DFT results

Task: estimate the DFT-HSE06 result for MnSb2F8 in C2/m.
Answer: sizes of the largest moments within atomic spheres (Mn) 4.27 μB

Q: What does DFT-r2SCAN give for ScPd₂In₃ in Pmc2₁?
A: The interband ε2 (0.5 eV) is 64, the interband ε2 (0.75 eV) is 56, the interband ε2 (1 eV) is 51, the interband ε2 (1.25 eV) is 44, the interband ε2 (1.5 eV) is 39 and the interband ε2 (2 eV) is 25.

Task: estimate the r²SCAN+rVV10 result for C4H12BKO12Sr in P1.
Answer: bulk over shear modulus 2.53, longitudinal sound speed 5.21 km/s, transverse sound speed 2.65 km/s, mean sound speed 2.97 km/s, Debye temperature 424 K and minimum lattice thermal conductivity 1.3 W/(m K)

Q: What does DFT-r2SCAN give for Ba5Yb8Zn4O21 in I4/m?
A: The electron mass (along c) is 13 m_e.

Task: estimate the r²SCAN+rVV10 result for CsRb(NH₂)₂ in Pm.
Answer: hole mass (along a) 1.3 m_e, hole mass (along b) 2.5 m_e and hole mass (normal to the ab plane) 19 m_e

Q: What does r²SCAN+rVV10 give for KSbOSe in Cc?
A: The energy above hull is 41 meV/atom, the cohesive energy is 3.54 eV/atom, the density is 4.11 g/cm³ and the formation energy with spin-orbit coupling is -1.220 eV/atom.

Q: What does r²SCAN+U give for TlMnF4 in C2/c?
A: The shear modulus is 16.2 GPa, the Young's modulus is 42.4 GPa, the Poisson ratio is 0.31, the density is 6.14 g/cm³, the hydrostatic bulk modulus is 37.3 GPa and the universal anisotropy index is 4.4.

Q: What does DFT-r2SCAN give for Sr₄Cu₂Au₅ in P2/m?
A: The absorption of a small sphere in water (400 to 700 nm) is 24 μm²/μm³ and the absorption of a small sphere in water (700 to 1350 nm) is 11 μm²/μm³.